Simulation summary

Task: estimate the transition-state theory on rev-vdW-DF2//r2SCAN+rVV10 result for the reaction MoCl4* → MoCl3* + Cl* (further dissociation; following MoCl5 → MoCl4* + Cl*; the grafted Mo is bonded to seven Co of the surface) on clean Co(0001) (in-plane supercell area 0.84 nm²) (remark: not checked against measurements; its electronic state is in doubt).
Answer: common logarithm of the reaction rate constant over the barrier (s⁻¹) at T = 100 °C 10.2, common logarithm of the reaction rate constant over the barrier (s⁻¹) at T = 200 °C 10.8, common logarithm of the reaction rate constant over the barrier (s⁻¹) at T = 300 °C 11.2 and common logarithm of the reaction rate constant over the barrier (s⁻¹) at T = 400 °C 11.5

Task: estimate the r2SCAN result for a Ge_Si center in TiSi2 (Fddd).
Answer: Ge Bader charge -0.65 e, μ(Ge) 0.0 μB, V_rel 2.7 Å^3, closest Ge-Ti contact 2.56 Å and closest Ge-Si contact 2.57 Å

Q: What does rev-vdW-DF2 give for m-ZrO2?
A: The shortest O-O interatomic distance is 2.556 Å, the closest O-Zr contact is 2.059 Å and the shortest Zr-Zr interatomic distance is 3.353 Å.

Task: estimate the DD-r2SCAN result for the N_i–H_i complex in monoclinic HfO2 (lowest-energy configuration for each charge state) (remark: the pair may not be bound; not checked against measurements).
Answer: relaxation volume for q = +3, EF at the VBM 6.0 Å^3 and defect relaxation volume in charge state +3 at EF = E_CBM 9.8 Å^3

Q: What does r2SCAN give for Co on Nb's site in Nb (Im-3m) (remark: it's magnetic in only some functionals)?
A: The defect relaxation volume (216-site supercell) is -7.7 Å^3, the nearest defect atom–Nb distance is 2.79 Å, the QTAIM charge of the Co defect atom is -0.89 e and the local magnetic moment of the Co defect atom, positive when parallel to the cell's total moment is 1.45 μB.

Task: estimate the ωB97M-V with measured sublimation enthalpies result for the reaction Ir(acac)(CO)2(g) → Ir(s) + 2 CH2CO(g) + 1/2 C2H2(g) + 2 CO(g) + H2(g) (acac: acetylacetonate) (remark: this method missed its lab check).
Answer: heat of reaction at 298 K (ΔH) 4.63 eV

Q: What does PBE0-D3(BJ)//ωB97X-D3(BJ) give for the ionizing collision of an electron with a free AlCl(NH3) molecule producing Al(NH3) + Cl⁺ + 2e (remark: not checked against measurements; a structure keeps a stray imaginary mode)?
A: The 0 K thermochemical threshold energy is 18.01 eV.

Task: estimate the transition-state theory on rev-vdW-DF2//r2SCAN+rVV10 result for the reaction Mo(CO)6 → Mo(CO)5* + CO* at a full inhibitor layer of butanoic acid (bound by nPrCOOH → C4H7O* + O* + ½ H2; 3.9 per nm²) on bare Mo(110) (1.54 nm² cell, gas at 10 Pa) (remark: not checked against measurements; an unconfirmed saddle; the inhibitors move aside, over an unknown barrier; with estimated vibrations).
Answer: log10 of the site-normalized net reaction rate in s⁻¹ at 150 °C, with competing channels neglected -23.1, log10 of the site-normalized net reaction rate in s⁻¹ at 250 °C, with competing channels neglected -19.4 and log10 of the site-normalized net reaction rate in s⁻¹ at 350 °C, with competing channels neglected -16.9

Q: What does r2SCAN+rVV10 give for the reaction O-H* + HfCl4 → O-HfCl3* + HCl at a full inhibitor layer of (dimethylamino)trimethylsilane (bound by SiMe3(NMe2) + H* → SiC3H9* + C2H7N; 2.7 per nm²) on amorphous Al2O3 with 7.2 OH/nm² (in-plane cell area 1.11 nm²) (remark: one patch of a glass that a learned potential made; the slab has a lower form)?
A: The Bader charge on the reacting O atom in the transition state is -1.55 e, the Bader charge on the reacting H atom in the transition state is 0.42 e, the Bader charge on the reacting Hf atom in the transition state is 2.55 e and the Bader charge on the reacting Cl atom in the transition state is -0.46 e.

Q: What does DD-PBE0 on HSE06 geometries give for a W_Ga center in monoclinic Ga2O3 (charge +2, spin 1/2, on the Ga site with 6 O at a mean 2.00 Å, about Cs symmetry, nucleus: Ga with 6 O at 1.90 to 2.12 Å, 3.14 Å from the atom with the most spin, mean of 2 alike)?
A: The ⁶⁹Ga nuclear quadrupole coupling eQV_zz/h is 13.7 MHz and the spin density integrated over the atom's Voronoi cell is 0.014 electrons.

Task: estimate the r2SCAN result for the H_i–Ga_In complex in c-In2O3 (charge +1, C1 symmetry, atom: the defect's H, with 1 O as neighbours).
Answer: single-atom spring constant k_max along the stiffest direction with all other atoms clamped 39.8 eV/Å², self-force constant along the middle principal axis with the rest of the lattice frozen 3.72 eV/Å², on-site IFC (softest axis, other atoms fixed) 2.91 eV/Å² and ΔZPE (H − D, harmonic approximation) 91 meV

Q: What does scalar-relativistic Hartree-Fock give for an isolated pair of neutral Li and Tc atoms (lowest electronic state found, relative to the separate atoms) (remark: not checked against measurements)?
A: The interatomic potential at 0.1 Å is 8810.1 eV, the interatomic potential at 0.125 Å is 6077.4 eV, the interatomic potential at 0.15 Å is 4397.5 eV, the interatomic potential at 0.2 Å is 2571.7 eV, the interatomic potential at 0.25 Å is 1673.3 eV and the interatomic potential at 0.3 Å is 1148.9 eV.

Q: What does HSE06 + Boltzmann transport with a constant mean free path give for W2CoB2 (Immm) (structure optimized with r2SCAN, axes chosen so that c > b > a) (remark: the same calculation in r2SCAN missed its lab check; the mean Hall coefficient's sign depends on the scattering that is assumed)?
A: The weak-field ordinary Hall coefficient at 295 K with the magnetic field along the a axis is 0.374 ×10⁻¹⁰ m³/C, the ordinary Hall effect (OHE) coefficient in a weak b-axis magnetic field at 295 K (negative for electrons) is -0.594 ×10⁻¹⁰ m³/C, the ordinary Hall coefficient R0 in the low-field limit (T = 295 K, H ∥ c, negative for electrons) is 1.79 ×10⁻¹⁰ m³/C and the low-field ordinary Hall constant at 295 K, averaged over field directions (positive if hole-like) is 0.522 ×10⁻¹⁰ m³/C.

Q: What does HSE06 give for Fe3Al2Si4 (Cmcm) (r2SCAN cell and atomic positions, with b > c > a)?
A: The (ρ₀λ)_a, constant mean free path is 9.57 ×10⁻¹⁶ Ω m², the ρ₀λ product along b (constant mean free path approximation) is 206 ×10⁻¹⁶ Ω m², the ρ₀λ product along c (constant mean free path approximation) is 205 ×10⁻¹⁶ Ω m² and the ρ·λ (constant-MFP model, with ρ taken as 3/Tr σ) is 26.3 ×10⁻¹⁶ Ω m².

Task: estimate the RPBE result for Cu(111) under 1.5% of biaxial tension.
Answer: E_vac − EF 4.53 eV

Q: What does HSE06 give for a H_i center in HfSiO4 (I41/amd) (lowest-energy configuration for each charge state) (remark: not checked against measurements)?
A: The ε(+/-) − Ev is 4.76 eV, the linear pressure coefficient of ε(+1/-1) − E_VBM is 3 meV/GPa and the ∂(E_CBM − ε(+1/-1))/∂P is 22 meV/GPa.